[PBE with spin-orbit coupling, by independent particles and with the shift to HSE06's gap, at long wavelengths] Ba2BiTaO6 in R-3, gap: HSE06, wavelength: 589, thickness: 500: n(0) (IPA, with SOC) = 2.31, Δn(ω→0) (IPA+SOC) = 0.022